DFT results

GGA-PBEsol predicts that rhombohedral LaBiAl₂O₆ [R32, No. 155] has a formation energy of -2.75 eV/atom.